## La3AgAu (Cmcm)
r2SCAN meta-GGA results
ρ: 8.229 g cm⁻³
average distance from each atom to its closest neighbor: 3.225 Å
lattice parameter a: 5.400 Å
b-axis lattice constant: 20.04 Å
length of lattice vector c: 5.383 Å
average distance between Au and its 8 nearest neighbours: 3.274 Å

## tetragonal silver indium selenide
r2SCAN meta-GGA results
ρ: 5.630 g cm⁻³
average distance from each atom to its closest neighbor: 2.621 Å
lattice parameter a: 6.148 Å
length of lattice vector c: 11.88 Å
average distance between Se and its 4 nearest neighbours: 2.633 Å
experiment: density = 5.82 g/cm³ (chalcopyrite, 298 K), a = 6.102, c = 11.69 Å (chalcopyrite, 298 K)

## ZrCo3Ni3Si6 (Cmm2)
DFT (PBEsol) results
ρ: 6.596 g cm⁻³
average distance from each atom to its closest neighbor: 2.360 Å
lattice parameter a: 4.875 Å
b-axis lattice constant: 8.409 Å
length of lattice vector c: 7.524 Å
average distance between Co and its 10 nearest neighbours: 2.417 Å

## Sn6Te4Se (C2)
r2SCAN meta-GGA results
ρ: 6.289 g cm⁻³
average distance from each atom to its closest neighbor: 2.983 Å
lattice parameter a: 7.189 Å
b-axis lattice constant: 13.87 Å
length of lattice vector c: 7.524 Å
β (conventional cell): 113.6 °

## In4Al5Ga3P6As6 (P1)
r2SCAN meta-GGA results
ρ: 4.276 g cm⁻³
average distance from each atom to its closest neighbor: 2.437 Å
lattice parameter a: 7.753 Å
b-axis lattice constant: 7.754 Å
length of lattice vector c: 10.68 Å
average distance between Ga and its 4 nearest neighbours: 2.440 Å

## Ca6HfSe6S2 (I4/mmm)
r2SCAN meta-GGA results
ρ: 3.993 g cm⁻³
average distance from each atom to its closest neighbor: 2.790 Å
lattice parameter a: 8.223 Å
length of lattice vector c: 11.77 Å
average distance between S and its 5 nearest neighbours: 2.859 Å
average distance between Se and its 5 nearest neighbours: 2.897 Å

## Ge2BiSb3Te8 (Pm)
r2SCAN+rVV10 results
ρ: 6.543 g cm⁻³
average distance from each atom to its closest neighbor: 2.966 Å
lattice parameter a: 7.423 Å
b-axis lattice constant: 4.279 Å
length of lattice vector c: 14.12 Å
β (conventional cell): 99.98 °

## ordered BaN3Br0.5Cl0.5 (Pm)
HSE06 hybrid DFT results
ρ: 3.869 g cm⁻³
average distance from each atom to its closest neighbor: 1.936 Å
lattice parameter a: 5.665 Å
b-axis lattice constant: 4.548 Å
length of lattice vector c: 8.045 Å
β (conventional cell): 101.0 °

## Fe2PdMn3Ni9 (Imm2)
DFT (PBEsol) results
ρ: 8.981 g cm⁻³
average distance from each atom to its closest neighbor: 2.463 Å
lattice parameter a: 3.442 Å
b-axis lattice constant: 7.707 Å
length of lattice vector c: 12.70 Å
average distance between Fe and its 12 nearest neighbours: 2.504 Å

## MoP (Pnma)
r2SCAN meta-GGA results
ρ: 7.255 g cm⁻³
average distance from each atom to its closest neighbor: 2.455 Å
lattice parameter a: 5.725 Å
b-axis lattice constant: 3.251 Å
length of lattice vector c: 6.243 Å
average distance between P and its 8 nearest neighbours: 2.578 Å
experiment: MoP (hexagonal, P-6m2): density = 7.34 g/cm³ (298 K)

## Ca4H3F5 (Pm)
HSE06 hybrid DFT results
ρ: 2.912 g cm⁻³
average distance from each atom to its closest neighbor: 2.303 Å
lattice parameter a: 5.943 Å
b-axis lattice constant: 3.573 Å
length of lattice vector c: 6.937 Å
β (conventional cell): 90.14 °

## V18Cu2NiP3 (P3)
r2SCAN meta-GGA results
ρ: 6.638 g cm⁻³
average distance from each atom to its closest neighbor: 2.360 Å
lattice parameter a: 6.567 Å
length of lattice vector c: 8.007 Å
average distance between Ni and its 12 nearest neighbours: 2.632 Å
average distance between Cu and its 12 nearest neighbours: 2.614 Å

## Ta4Mo2C5 (C2)
r2SCAN meta-GGA results
ρ: 12.50 g cm⁻³
average distance from each atom to its closest neighbor: 2.125 Å
lattice parameter a: 5.399 Å
b-axis lattice constant: 9.492 Å
length of lattice vector c: 5.379 Å
β (conventional cell): 109.9 °

## zircon-type YAsO4 (I41/amd)
DFT (PBEsol) results
ρ: 4.815 g cm⁻³
average distance from each atom to its closest neighbor: 1.805 Å
lattice parameter a: 7.064 Å
length of lattice vector c: 6.298 Å
average distance between As and its 4 nearest neighbours: 1.709 Å
experiment: density = 4.866 g/cm³ (chernovite, single crystal, calculated from X-ray cell), a = 7.039, c = 6.272 Å (chernovite, single crystal)

## ordered CsNa0.5Li0.5Te0.25Se0.75 (Fmm2)
DFT (PBEsol) results
ρ: 4.109 g cm⁻³
average distance from each atom to its closest neighbor: 3.109 Å
lattice parameter a: 9.774 Å
b-axis lattice constant: 9.845 Å
length of lattice vector c: 16.06 Å
average distance between Te and its 4 nearest neighbours: 2.975 Å

## Ga2In4AsSb5 (Pmm2)
r2SCAN meta-GGA results
ρ: 5.568 g cm⁻³
average distance from each atom to its closest neighbor: 2.680 Å
lattice parameter a: 4.483 Å
b-axis lattice constant: 13.46 Å
length of lattice vector c: 6.338 Å
average distance between In and its 4 nearest neighbours: 2.802 Å

## ordered In0.125Ga0.375Al0.5Sb0.875As0.125 (P1)
HSE06 hybrid DFT results
ρ: 4.857 g cm⁻³
average distance from each atom to its closest neighbor: 2.617 Å
lattice parameter a: 8.686 Å
b-axis lattice constant: 8.693 Å
length of lattice vector c: 8.696 Å
average distance between As and its 4 nearest neighbours: 2.560 Å

## ZrNbW4Cr2N4 (I4mm)
r2SCAN meta-GGA results
ρ: 12.69 g cm⁻³
average distance from each atom to its closest neighbor: 2.118 Å
lattice parameter a: 4.313 Å
length of lattice vector c: 15.18 Å
average distance between Nb and its 5 nearest neighbours: 2.219 Å
average distance between Zr and its 5 nearest neighbours: 2.197 Å

## ordered Sc3Hf0.5Zr0.5O (Cm)
r2SCAN meta-GGA results
ρ: 4.983 g cm⁻³
average distance from each atom to its closest neighbor: 2.310 Å
lattice parameter a: 10.31 Å
b-axis lattice constant: 6.465 Å
length of lattice vector c: 5.712 Å
β (conventional cell): 90.02 °

## Na2CdBr2Cl2 (Cmmm)
DFT (PBEsol) results
ρ: 3.514 g cm⁻³
average distance from each atom to its closest neighbor: 2.731 Å
lattice parameter a: 7.850 Å
b-axis lattice constant: 11.88 Å
length of lattice vector c: 3.942 Å
average distance between Br and its 4 nearest neighbours: 2.865 Å

## tungsten trisulfide (WS3) (P4/nmm)
r2SCAN meta-GGA results
ρ: 3.855 g cm⁻³
average distance from each atom to its closest neighbor: 2.214 Å
lattice parameter a: 6.335 Å
length of lattice vector c: 6.011 Å
mean S NN distance: 2.248 Å

## Mg3SnSTeSe2 (Cm)
HSE06 hybrid DFT results
ρ: 4.590 g cm⁻³
average distance from each atom to its closest neighbor: 2.704 Å
lattice parameter a: 13.20 Å
b-axis lattice constant: 3.989 Å
length of lattice vector c: 7.108 Å
β (conventional cell): 100.2 °

## SrCa4Bi2O2 (Pmm2)
r2SCAN meta-GGA results
ρ: 5.103 g cm⁻³
average distance from each atom to its closest neighbor: 2.586 Å
lattice parameter a: 4.797 Å
b-axis lattice constant: 4.925 Å
length of lattice vector c: 9.613 Å
average distance between Sr and its 2 nearest neighbours: 2.494 Å

## Sc2AsPS8 (P1)
HSE06+D3 results
ρ: 2.719 g cm⁻³
average distance from each atom to its closest neighbor: 2.165 Å
lattice parameter a: 6.302 Å
b-axis lattice constant: 6.540 Å
length of lattice vector c: 6.823 Å
average distance between P and its 4 nearest neighbours: 2.035 Å

## ordered Sn0.5Si0.5C3 (I-4)
HSE06 hybrid DFT results
ρ: 5.194 g cm⁻³
average distance from each atom to its closest neighbor: 1.702 Å
lattice parameter a: 4.223 Å
length of lattice vector c: 7.847 Å
average distance between C and its 4 nearest neighbours: 1.745 Å

## YLuF6 (Fm-3m)
DFT (PBEsol) results
ρ: 3.950 g cm⁻³
average distance from each atom to its closest neighbor: 2.138 Å
lattice parameter a: 8.597 Å
average distance between Lu and its 6 nearest neighbours: 2.134 Å
average distance between Y and its 6 nearest neighbours: 2.164 Å

## TaTi3Mo2Pt2 (I4mm)
r2SCAN meta-GGA results
ρ: 11.85 g cm⁻³
average distance from each atom to its closest neighbor: 2.724 Å
lattice parameter a: 4.529 Å
length of lattice vector c: 12.39 Å
average distance between Ti and its 14 nearest neighbours: 2.924 Å
average distance between Ta and its 14 nearest neighbours: 2.930 Å

## Hf6CoPt (Pm-3)
r2SCAN meta-GGA results
ρ: 14.54 g cm⁻³
average distance from each atom to its closest neighbor: 2.731 Å
average distance between Pt and its 12 nearest neighbours: 2.983 Å
average distance between Co and its 12 nearest neighbours: 2.976 Å

## Ru2Co11NiZn2 (I4/mmm)
DFT (PBEsol) results
ρ: 9.921 g cm⁻³
average distance from each atom to its closest neighbor: 2.473 Å
lattice parameter a: 4.993 Å
length of lattice vector c: 13.96 Å
average distance between Ni and its 12 nearest neighbours: 2.483 Å
average distance between Co and its 12 nearest neighbours: 2.488 Å

## ordered Na0.25Li0.75RuO2 (C2/m)
r2SCAN meta-GGA results
ρ: 6.647 g cm⁻³
average distance from each atom to its closest neighbor: 2.034 Å
lattice parameter a: 10.04 Å
b-axis lattice constant: 5.544 Å
length of lattice vector c: 7.192 Å
β (conventional cell): 134.0 °

## Ba3Mg3Au6Zn2Cd (C2)
r2SCAN meta-GGA results
ρ: 8.650 g cm⁻³
average distance from each atom to its closest neighbor: 2.856 Å
lattice parameter a: 6.299 Å
b-axis lattice constant: 18.76 Å
length of lattice vector c: 6.953 Å
β (conventional cell): 116.8 °

## Sn8C4AsPSe2 (Imm2)
DFT (PBEsol) results
ρ: 7.210 g cm⁻³
average distance from each atom to its closest neighbor: 2.524 Å
lattice parameter a: 3.617 Å
b-axis lattice constant: 25.53 Å
length of lattice vector c: 6.295 Å
average distance between As and its 6 nearest neighbours: 2.777 Å